Calculated properties

crystal	case	theory	remark	result
atomic C adsorbed on Co/Si-terminated CoSi(100) precovered with 3.4 CO per nm²	1.17 nm² cell	r²SCAN+rVV10//rev-vdW-DF2	the same calculation in rev-vdW-DF2 missed its lab check on clean surfaces; the surface itself rearranges; the slab's lower magnetic state isn't used	formation energy ΔEf with respect to gaseous CH4 and H2 2.73 eV; shift in adsorption energy vs. the clean surface (positive if weaker) -0.05 eV
SiH2SiH2/Si-terminated Mo3Si(110) with an F precoverage of 17.7 nm⁻²	1.35 nm² cell	optB88-vdW//rev-vdW-DF2	the same calculation in rev-vdW-DF2 missed its lab check on clean surfaces; the surface itself rearranges; only a state on top of the layer, and a chemisorbed one may have been missed	formation energy ΔEf with respect to gaseous SiH4 and H2 1.71 eV